Calculated properties

| crystal | system | theory | remark | result |
|---|---|---|---|---|
| the aqueous cleavage of the Si-O bond of SiF3-OSi(OH)3 (a cluster model of SiO2) by water (helped by H2SO4) | 3 further explicit waters, etchant at 1 mol/L, its parts already together, associative path | PBE0-D3(BJ)/SMD//B3LYP-D4 | this method missed its lab check; the change with temperature is unreliable | log10 of the reaction rate per bond in 1/s from the Eyring equation at 80 °C with the preassociated etchant complex at 1 M 3.6; log10 of the reaction rate per bond in 1/s from the Eyring equation at 160 °C with the preassociated etchant complex at 1 M 3.4 |
| oxidation of GeH(SiH3)2–SiH3 (SiGe model cluster) at the Ge–Si bond by CH3COOOH(aq) | 3 additional explicit water molecules, 1 M etchant, single-step oxidation | r2SCAN-D4/SMD//B3LYP-D4 | this method missed its lab check; the change with temperature is unreliable; ωB97M-V's barriers for Ge and SiGe are far above those from measured etch rates | log10(k_Eyring/s⁻¹) per bond at 80 °C with 1 mol/L etchant 0.6 |
| aqueous-phase hydrolysis of the Ta-O linkage by H3O⁺ in the TaO(OH)2-OTaO(OH)2 cluster representing Ta2O5 | no further explicit waters, etchant at 1 mol/L, hydrolysis | LC-ωPBE-D3(BJ)/SMD//B3LYP-D4 | this method missed its lab check; the change with temperature is unreliable; the metal has fewer neighbors than in many solids, so may react far more easily than its film; the metal may hold too few waters; with so few waters the separated reactants lie too high, so the etchant seems too reactive; ωB97M-V's barriers on metals are below measured ones; forms with a further bridge, which can be much lower, were left out | log10(k_Eyring/s⁻¹) per bond at 80 °C with 1 mol/L etchant 3.8; log10(k_Eyring/s⁻¹) per bond at 160 °C with 1 mol/L etchant 5.4 |
| aqueous cleavage of the Si-O bond of C6H18O3Si3 (SMILES C[Si]1(C)O[Si](C)(C)[O:2][Si:1](C)(C)O1, between its mapped atoms) by OH⁻ | with 3 extra explicit water molecules and 1 M etchant, via an associative route | PBE0-D3(BJ)/SMD//B3LYP-D4 | this method missed its lab check; the change with temperature is unreliable | log10(k_Eyring/s⁻¹) per bond at 80 °C with 1 mol/L etchant 0.3 |
| Si–Ge bond-breaking reaction of water with Si(GeH3)(OH)2-GeH3 (a cluster mimicking SiGe) promoted by aqueous ethane-1,2-diamine | with 3 extra explicit water molecules and 1 M etchant, via an associative route | PBE0-D3(BJ)/SMD//B3LYP-D4 | this method missed its lab check; the change with temperature is unreliable; ωB97M-V's barriers for Ge and SiGe are far above those from measured etch rates | log10(k_Eyring/s⁻¹) per bond at 80 °C with 1 mol/L etchant 5.9 |
| Ge–Si scission by HF2⁻(aq) in SiGe underneath its native oxide (cluster model: Ge(OSiH3)3-SiH3) | with 3 extra explicit water molecules and 1 M etchant, via an associative route | PBE0-D3(BJ)/SMD//B3LYP-D4 | this method missed its lab check; the change with temperature is unreliable; B3LYP-D4 and ωB97M-V disagree, so the saddle may be misplaced; ωB97M-V's barriers for Ge and SiGe are far above those from measured etch rates | log10(k_Eyring/s⁻¹) per bond at 80 °C with 1 mol/L etchant -14.2 |
| the aqueous cleavage of the Si-N bond of Si(OH)3-NH2 (a cluster model of silicon nitride) by water (helped by ethylenediamine) | 3 further explicit waters, etchant at 1 mol/L, associative path | LC-ωPBE-D3(BJ)/SMD//B3LYP-D4 | this method missed its lab check; the change with temperature is unreliable; ωB97M-V's Si-N barriers are far below those from measured etch rates | log10(k_Eyring/s⁻¹) per bond at 80 °C with 1 mol/L etchant 5.2 |
| acid hydrolysis of the B-O bond in B(OH)2-OSi(OH)3 (a borosilicate glass cluster model) with H3O⁺ in aqueous solution | with 3 extra explicit water molecules and 1 M etchant, via an associative route | r2SCAN-D4/SMD//B3LYP-D4 | this method missed its lab check; the change with temperature is unreliable; probably too high, as the hydronium must stay beside the bond | log10(k_Eyring/s⁻¹) per bond at 80 °C with 1 mol/L etchant 0.8; log10(k_Eyring/s⁻¹) per bond at 160 °C with 1 mol/L etchant 1.0 |
| aqueous Si-O scission with HF2⁻ as the etching species (Si(OH)3-OSi(OH)3 cluster for SiO2) | with 3 extra explicit water molecules and 1 M etchant, via an associative route | DLPNO-CCSD(T)/CBS//B3LYP-D4 plus ωB97M-V/SMD solvation | this method missed its lab check; the change with temperature is unreliable | log10(k_Eyring/s⁻¹) per bond at 80 °C with 1 mol/L etchant 3.9 |
| Si–Si bond breaking by F⁻ attack on Si(SiH3)2(OH)-SiH3 in water (cluster model for Si) | with 3 extra explicit water molecules and 1 M etchant, via an associative route | r2SCAN-D4/SMD//B3LYP-D4 | this method missed its lab check; the change with temperature is unreliable | log10(k_Eyring/s⁻¹) per bond at 80 °C with 1 mol/L etchant 0.8 |
| Al–Sb bond cleavage in Al(OH)2(H2O)-SbH2 (a cluster model of AlSb) by H3PO4 in aqueous solution | 3 additional explicit water molecules, 1 M etchant, pathway in which the metal first binds the incoming group | PBE0-D3(BJ)/SMD//B3LYP-D4 | this method missed its lab check; the change with temperature is unreliable; the metal has fewer neighbors than in many solids, so may react far more easily than its film; the metal may hold too few waters; ωB97M-V's barriers on metals are below measured ones | log10(k_Eyring/s⁻¹) per bond at 80 °C with 1 mol/L etchant 6.8; log10(k_Eyring/s⁻¹) per bond at 160 °C with 1 mol/L etchant 7.8 |
| the aqueous oxidation of the Si-Si bond of Si(SiH3)(OH)F-SiH3 (a cluster model of silicon) by HO2⁻ | 3 further explicit waters, etchant at 1 mol/L, multistep oxidation | PBE0-D3(BJ)/SMD//B3LYP-D4 | this method missed its lab check; the change with temperature is unreliable | log10(k_Eyring/s⁻¹) per bond at 80 °C with 1 mol/L etchant 6.2 |
| Si–Si bond scission by OH⁻ in water for the silicon model cluster SiH2(OH)–SiH2OH | with 3 extra explicit water molecules and 1 M etchant, via an associative route | PBE0-D3(BJ)/SMD//B3LYP-D4 | this method missed its lab check; the change with temperature is unreliable | log10(k_Eyring/s⁻¹) per bond at 80 °C with 1 mol/L etchant 4.5 |
| Hf(OH)3-NHHf(OH)3 + H2O2 reaction (aq, Hf–N cleavage, O–O retained, cluster model of oxidized Hf nitride surface) | 3 additional explicit water molecules, 1 M etchant, pathway in which the metal first binds the incoming group | ωB97M-V/C-PCM//B3LYP-D4 | this method missed its lab check; the change with temperature is unreliable; the metal has fewer neighbors than in many solids, so may react far more easily than its film; the metal may hold too few waters; ωB97M-V's barriers on metals are below measured ones; forms with a further bridge, which can be much lower, were left out | log10(k_Eyring/s⁻¹) per bond at 80 °C with 1 mol/L etchant 1.2 |
| hydrolysis of the Si-O bond in SiF3-OB(OH)2 (a borosilicate glass cluster model) by water in aqueous solution | model with 3 extra explicit waters, reacting associatively in pure water | LC-ωPBE-D3(BJ)/SMD//B3LYP-D4 | this method missed its lab check; the change with temperature is unreliable | lg(k/s⁻¹) per bond from Eyring theory in pure H2O at 80 °C 7.1; lg(k/s⁻¹) per bond from Eyring theory in pure H2O at 160 °C 6.9 |
| hydrolysis of Si(OSiH3)(OH)2–OSiH3 (a cluster mimicking SiO2) at the Si–O bond promoted by H2SO4(aq) | 1 M pre-complexed etchant, +3 explicit H2O, associative route | PBE0-D3(BJ)/SMD//B3LYP-D4 | this method missed its lab check; the change with temperature is unreliable | log10 of the reaction rate per bond in 1/s from the Eyring equation at 80 °C with the preassociated etchant complex at 1 M 0.3; log10 of the reaction rate per bond in 1/s from the Eyring equation at 160 °C with the preassociated etchant complex at 1 M 0.8 |
| Si–O bond hydrolysis of the low-k SiCOH model cluster Si(CH3)(OH)2-OSiH3 in liquid water | model with 3 extra explicit waters, reacting associatively in pure water | ωB97M-V/C-PCM//B3LYP-D4 | this method missed its lab check; the change with temperature is unreliable | lg(k/s⁻¹) per bond from Eyring theory in pure H2O at 80 °C -5.5; lg(k/s⁻¹) per bond from Eyring theory in pure H2O at 160 °C -3.9 |
| Si–F bond cleavage in SiH3-F by OH⁻ in aqueous solution | with 3 extra explicit water molecules and 1 M etchant, via an associative route | ωB97M-V/C-PCM//B3LYP-D4 | this method missed its lab check; the change with temperature is unreliable; rough, as its top isn't a saddle | log10(k_Eyring/s⁻¹) per bond at 80 °C with 1 mol/L etchant 6.7 |
| SiH2(OH)-Si(SiH3)(GeH3)2/HF2⁻ etch reaction (SiGe cluster model, Si-Si bond breaking, aqueous) | with 3 extra explicit water molecules and 1 M etchant, via an associative route | LC-ωPBE-D3(BJ)/SMD//B3LYP-D4 | this method missed its lab check; the change with temperature is unreliable | log10(k_Eyring/s⁻¹) per bond at 80 °C with 1 mol/L etchant 2.7 |
| aqueous Ge-Si scission with OH⁻ as the etching species (Ge(OH)2F-SiH3 cluster for SiGe) | with 3 extra explicit water molecules and 1 M etchant, via an associative route | PBE0-D3(BJ)/SMD//B3LYP-D4 | this method missed its lab check; the change with temperature is unreliable; ωB97M-V's barriers for Ge and SiGe are far above those from measured etch rates | log10(k_Eyring/s⁻¹) per bond at 80 °C with 1 mol/L etchant -3.0 |
| Al-O bond-breaking reaction in aqueous etching of Al silicate by the F⁻ ion (cluster model Al(OH)2(H2O)-OSi(OH)3) | 3 additional explicit water molecules, 1 M etchant, pathway in which the metal first binds the incoming group | r2SCAN-D4/SMD//B3LYP-D4 | this method missed its lab check; the change with temperature is unreliable; the metal has fewer neighbors than in many solids, so may react far more easily than its film; the metal may hold too few waters; ωB97M-V's barriers on metals are below measured ones; forms with a further bridge, which can be much lower, were left out | log10(k_Eyring/s⁻¹) per bond at 80 °C with 1 mol/L etchant 4.6 |
| the aqueous oxidation of the Ge-H bond of GeH(GeH3)(OH)-H (a cluster model of germanium) by H2O2 | 3 further explicit waters, etchant at 1 mol/L, one-step oxidation | r2SCAN-D4/SMD//B3LYP-D4 | this method missed its lab check; the change with temperature is unreliable; B3LYP-D4 and ωB97M-V disagree, so the saddle may be misplaced; ωB97M-V's barriers for Ge and SiGe are far above those from measured etch rates | log10(k_Eyring/s⁻¹) per bond at 80 °C with 1 mol/L etchant -0.7 |
| the aqueous cleavage of the Si-N bond of SiF3-NHSiH3 (a cluster model of silicon nitride) by water (helped by ethylenediamine) | 3 further explicit waters, etchant at 1 mol/L, associative path | r2SCAN-D4/SMD//B3LYP-D4 | this method missed its lab check; the change with temperature is unreliable; another path, with a much lower barrier, may be taken instead; ωB97M-V's Si-N barriers are far below those from measured etch rates | log10(k_Eyring/s⁻¹) per bond at 80 °C with 1 mol/L etchant 6.6 |
| Si–N bond cleavage by aqueous HF2⁻ in the silicon nitride cluster model Si(NH2)3-NH2 | with 3 extra explicit water molecules and 1 M etchant, via an associative route | ωB97M-V/C-PCM//B3LYP-D4 | this method missed its lab check; the change with temperature is unreliable; ωB97M-V's Si-N barriers are far below those from measured etch rates | log10(k_Eyring/s⁻¹) per bond at 80 °C with 1 mol/L etchant 3.8 |
| Si-Ge bond oxidation in an aqueous medium with HO2⁻ as the oxidant (SiGe represented by a Si(GeH3)3-GeH3 cluster) | 1 M etchant, +3 explicit H2O, multi-step oxidation | PBE0-D3(BJ)/SMD//B3LYP-D4 | this method missed its lab check; the change with temperature is unreliable; ωB97M-V's barriers for Ge and SiGe are far above those from measured etch rates | log10(k_Eyring/s⁻¹) per bond at 80 °C with 1 mol/L etchant 2.0 |
| the aqueous oxidation of the Si-Si bond of Si(SiH3)F2-SiH3 (a cluster model of silicon) by HO2⁻ | 3 further explicit waters, etchant at 1 mol/L, multistep oxidation | DLPNO-CCSD(T)/CBS//B3LYP-D4 plus ωB97M-V/SMD solvation | this method missed its lab check; the change with temperature is unreliable | log10(k_Eyring/s⁻¹) per bond at 80 °C with 1 mol/L etchant 7.5 |
| wet-etch step in which aqueous F⁻ breaks the Hf-O bond of the HfO2 cluster model Hf(OH)3-OHf(OH)3 | 3 additional explicit water molecules, 1 M etchant, pathway in which the metal first binds the incoming group | LC-ωPBE-D3(BJ)/SMD//B3LYP-D4 | this method missed its lab check; the change with temperature is unreliable; the metal has fewer neighbors than in many solids, so may react far more easily than its film; the metal may hold too few waters; ωB97M-V's barriers on metals are below measured ones; forms with a further bridge, which can be much lower, were left out | log10(k_Eyring/s⁻¹) per bond at 80 °C with 1 mol/L etchant 5.0 |
| aqueous cleavage of the Si-O bond of Si(CH3)3-OSiH3 (a cluster model of a low-k organosilicate) by HF with acetic acid | direct mechanism with no adduct intermediate, 3 additional explicit waters, preformed etchant complex at 1 mol/L | r2SCAN-D4/SMD//B3LYP-D4 | this method missed its lab check; the change with temperature is unreliable | log10 of the reaction rate per bond in 1/s from the Eyring equation at 80 °C with the preassociated etchant complex at 1 M -2.3 |
| aqueous scission of the silicon–oxygen bond in SiF3-OSiF3 (a molecular model for SiO2) by HF in the presence of H3O⁺ | 1 M pre-complexed etchant, +3 explicit H2O, associative route | r2SCAN-D4/SMD//B3LYP-D4 | this method missed its lab check; the change with temperature is unreliable; rough, as its top isn't a saddle | log10 of the reaction rate per bond in 1/s from the Eyring equation at 80 °C with the preassociated etchant complex at 1 M 6.3 |
| combined attack of H3PO4(aq) and H3O⁺(aq) that cleaves the Si–N bond in silicon nitride modeled as the cluster SiF3-N(SiH3)2 | 1 M pre-complexed etchant, +3 explicit H2O, associative route | PBE0-D3(BJ)/SMD//B3LYP-D4 | this method missed its lab check; the change with temperature is unreliable; ωB97M-V's Si-N barriers are far below those from measured etch rates | log10 of the reaction rate per bond in 1/s from the Eyring equation at 80 °C with the preassociated etchant complex at 1 M 5.8; log10 of the reaction rate per bond in 1/s from the Eyring equation at 160 °C with the preassociated etchant complex at 1 M 5.3 |
| cleavage of the Zr-O bond in Zr(OH)3-OSi(OH)3 (a model cluster for Zr silicate) by aqueous HF | 3 additional explicit water molecules, 1 M etchant, pathway in which the metal first binds the incoming group | PBE0-D3(BJ)/SMD//B3LYP-D4 | this method missed its lab check; the change with temperature is unreliable; the metal has fewer neighbors than in many solids, so may react far more easily than its film; the metal may hold too few waters; ωB97M-V's barriers on metals are below measured ones; forms with a further bridge, which can be much lower, were left out | log10(k_Eyring/s⁻¹) per bond at 80 °C with 1 mol/L etchant 5.5 |
| aqueous Si-O scission with H2O2 as the etching species (no O-O cleavage, Si(OH)F2-OSiH3 cluster for SiO2) | with 3 extra explicit water molecules and 1 M etchant, via an associative route | LC-ωPBE-D3(BJ)/SMD//B3LYP-D4 | this method missed its lab check; the change with temperature is unreliable | log10(k_Eyring/s⁻¹) per bond at 80 °C with 1 mol/L etchant 0.2 |